DFT results

Crystal	Case	Functional	I 5p share of the orbital emptied by vertical ionization [%]	Root-mean-square radius of the orbital emptied by vertical ionization [Å]
gaseous LuI3	name: lutetium triiodide	ωB97M-V//ωB97X-D3(BJ)	99	3.0